| Compound | Case | Theory | Remark | Result |
|---|---|---|---|---|
| Ca/Si co-substituted wurtzite Al0.67Sc0.33N with cation-site fractions of 2.08% Ca and 2.08% Si | stress-free, one quasi-random Al30Sc16SiCaN48 cell, single domain | HSE06 | not checked against measurements | 33 component of the piezoelectric stress tensor e 2.52 C/m2; 31 component of the piezoelectric stress tensor e -0.68 C/m2; 15 component of the piezoelectric stress tensor e -0.25 C/m2; substrate-clamped piezoelectric coefficient (e31,f) -2.30 C/m2 |
| Ca/Hf co-substituted wurtzite GaN with cation-site fractions of 12.5% Ca and 12.5% Hf | stress-free, one quasi-random Ga36Ca6Hf6N48 cell, single domain | HSE06 | not checked against measurements | 33 component of the piezoelectric stress tensor e 1.31 C/m2; 31 component of the piezoelectric stress tensor e -0.45 C/m2; 15 component of the piezoelectric stress tensor e -0.25 C/m2; substrate-clamped piezoelectric coefficient (e31,f) -1.02 C/m2 |
| Ca/Si co-substituted wurtzite AlN with cation-site fractions of 16.7% Ca and 16.7% Si | (0001) film at +2% biaxial strain, one quasi-random Al32Ca8Si8N48 cell, single domain | r2SCAN | not checked against measurements | 33 component of the piezoelectric stress tensor e 1.38 C/m2; 31 component of the piezoelectric stress tensor e -0.38 C/m2; 15 component of the piezoelectric stress tensor e -0.18 C/m2; substrate-clamped piezoelectric coefficient (e31,f) -0.88 C/m2 |
| Sc/Ta co-substituted Pca2₁ ZrO2 (Sc on 3.12% of cation sites, Ta on 3.12% of cation sites) | stress-free, one quasi-random Zr30ScTaO64 cell, single domain, axis 1 the long one and 3 along the polarization as counted from fluorite | r²SCAN+rVV10 | not checked against measurements | 33 component of the piezoelectric stress tensor e -1.65 C/m2; 31 component of the piezoelectric stress tensor e -1.76 C/m2; 32 component of the piezoelectric stress tensor e -1.90 C/m2; 15 component of the piezoelectric stress tensor e -0.27 C/m2; 24 component of the piezoelectric stress tensor e 0.73 C/m2 |
| orthorhombic Pca2_1 Hf0.5Zr0.5O2 with La and Si on 12.5% and 6.25% of the cation sites and compensating V_O on 3.12% of the O sites | stress-free, one quasi-random Hf13Zr13La4Si2O62 cell, single domain, axis 1 the long one and 3 along the polarization as counted from fluorite | r²SCAN+rVV10 | not checked against measurements; functionals disagree widely | 33 component of the piezoelectric stress tensor e 0.10 C/m2 |
| dysprosium-doped wurtzite AlN (8.33% of cation sites) | stress-free, one quasi-random Al44Dy4N48 cell, single domain | r²SCAN+rVV10 | not checked against measurements | 33 component of the piezoelectric stress tensor e 1.66 C/m2; 31 component of the piezoelectric stress tensor e -0.65 C/m2; 15 component of the piezoelectric stress tensor e -0.34 C/m2; substrate-clamped piezoelectric coefficient (e31,f) -1.22 C/m2 |
| lanthanum-substituted HfO2 in the polar oIII phase (Pca2_1, 12.5 cat.% dopant aggregated on neighboring cation sites, compensated by V_O on 3.12% of the O sublattice) | stress-free, Hf28La4O62 cell, single domain, axis 1 the long one and 3 along the polarization as counted from fluorite | LDA | not checked against measurements; the polar phase is strongly distorted; functionals disagree widely | 33 component of the piezoelectric stress tensor e -0.82 C/m2 |
| polar orthorhombic (Pca21) ZrO2 with Sr on 3.12% of the cation sites and W on 3.12% of the cation sites | stress-free, one quasi-random Zr30SrWO64 cell, single domain, axis 1 the long one and 3 along the polarization as counted from fluorite | r2SCAN | not checked against measurements | 33 component of the piezoelectric stress tensor e -1.86 C/m2; 31 component of the piezoelectric stress tensor e -2.89 C/m2; 32 component of the piezoelectric stress tensor e -2.14 C/m2; 15 component of the piezoelectric stress tensor e -0.41 C/m2; 24 component of the piezoelectric stress tensor e 0.74 C/m2 |
| wurtzite AlN with B on 16.7% of the cation sites, with the dopants filling adjacent basal planes in turn | stress-free, Al40B8N48 cell, single domain | r2SCAN | not checked against measurements | 33 component of the piezoelectric stress tensor e 1.55 C/m2; 31 component of the piezoelectric stress tensor e -0.40 C/m2; 15 component of the piezoelectric stress tensor e -0.30 C/m2; substrate-clamped piezoelectric coefficient (e31,f) -0.83 C/m2 |
| polar Pca2₁ Hf0.5Zr0.5O2 containing Mg on 3.12% of cation sites together with compensating O-site vacancies on 1.56% of O sites | (001) film at -3% biaxial strain, one quasi-random Zr16Hf15MgO63 cell, single domain, axis 1 the long one and 3 along the polarization as counted from fluorite | r²SCAN+rVV10 | not checked against measurements; functionals disagree widely | 33 component of the piezoelectric stress tensor e -0.23 C/m2 |
| wurtzite Al0.67Sc0.33N with B on 16.7% of the cation sites | (0001) film at -1% biaxial strain, one quasi-random Al24Sc16B8N48 cell, single domain | r2SCAN | not checked against measurements | 33 component of the piezoelectric stress tensor e 2.00 C/m2; 31 component of the piezoelectric stress tensor e -0.66 C/m2; 15 component of the piezoelectric stress tensor e -0.25 C/m2; substrate-clamped piezoelectric coefficient (e31,f) -1.74 C/m2 |
| cadmium-doped wurtzite ZnO (25% of cation sites) | (0001) film at -2% biaxial strain, one quasi-random Zn36Cd12O48 cell, single domain | r2SCAN | not checked against measurements | 33 component of the piezoelectric stress tensor e 1.13 C/m2; 31 component of the piezoelectric stress tensor e -0.79 C/m2; 15 component of the piezoelectric stress tensor e -0.61 C/m2; substrate-clamped piezoelectric coefficient (e31,f) -1.38 C/m2 |